crystal	case	functional	remark	result
isolated system of one neutral neon atom and one neutral lead atom	lowest electronic state found, the interaction energy over the bare nuclei's repulsion	scalar-relativistic r2SCAN	not checked against measurements; lacks spin-orbit coupling, which matters here	screening function at r = 2.6 Å 1.1e-05; screening function at r = 2.8 Å -2.27e-06
isolated system of one neutral sodium atom and one neutral lead atom	lowest electronic state found, the interaction energy over the bare nuclei's repulsion	scalar-relativistic r2SCAN	not checked against measurements; lacks spin-orbit coupling, which matters here	screening function at r = 1.5 Å 0.00177; screening function at r = 1.6 Å 0.00129; screening function at r = 1.8 Å 0.000655; screening function at r = 2 Å 0.000272; screening function at r = 2.2 Å 3.1e-05; screening function at r = 2.4 Å -0.000120
isolated system of one neutral iron atom and one neutral tantalum atom	lowest electronic state found, the interaction energy over the bare nuclei's repulsion	scalar-relativistic r2SCAN	not checked against measurements	screening function at r = 0.7 Å 0.0172; screening function at r = 0.8 Å 0.0108; screening function at r = 0.9 Å 0.00686
isolated system of one neutral manganese atom and one neutral tin atom	lowest electronic state found, the interaction energy over the bare nuclei's repulsion	scalar-relativistic r2SCAN	not checked against measurements	screening function at r = 0.7 Å 0.0237; screening function at r = 0.8 Å 0.0166; screening function at r = 0.9 Å 0.0121; screening function at r = 1 Å 0.00883; screening function at r = 1.1 Å 0.00640; screening function at r = 1.2 Å 0.00460